crystal	symmetry	method	thin-film extinction coefficient (k) at λ = 365 nm	n_film(365 nm)
scandium nickel telluride (Sc6NiTe2)	P-62m	r2SCAN+rVV10, with independent particles	2.17	2.42
lanthanum nickel titanium oxide (La2NiTiO6)	P2_1/c	r2SCAN+U with the gap of HSE06, with independent particles	0.00	2.37
iridium monosilicide (IrSi)	P2_13	r2SCAN, with independent particles	2.11	3.64
antiperovskite Ti3InC	Pm-3m	r2SCAN, with independent particles	2.34	2.37
Pd-Ag compound Pd3Ag4	Immm	r2SCAN, with independent particles	2.45	1.77
Ti-Co-Ga compound Ti3Co4Ga	R-3m	r2SCAN, with independent particles	3.68	3.33
defect chalcopyrite zinc gallium selenide	-	r2SCAN with the gap of HSE06, with independent particles	0.33	3.31
titanium vanadium oxide (Ti2VO4)	Fdd2	r2SCAN+U with the gap of HSE06, with independent particles	0.86	2.26
scandium hafnium nitride (Sc2Hf3N4)	P-3m1	r2SCAN, with independent particles	1.03	2.29
full-Heusler Co2HfSn	-	r2SCAN, with independent particles	2.81	3.97
palladium germanide (Pd4Ge)	P-1	r2SCAN, with independent particles	2.36	1.93
Fe-Ni compound Fe7Ni5	Cmmm	r2SCAN, with independent particles	3.13	2.07